According to HISS, interstitial C near the interface of nitrided SiO2 on the polar faces of 4H-SiC (0.6 Å into the amorphous SiO2 from interface 2, the C face, (000-1), of 4H-SiC against nitrided SiO2, bonded to 1 C + 3 Si at charge +2, bonded to 1 C + 2 Si at charge -4) (remark: one site in one model; includes a wider rearrangement of the stack; the defect moves or rebonds away from this site; the same calculation in HSE06 missed its lab check) has a 0/-1 trap level above the valence band edge of 4H-SiC of 3.50 eV.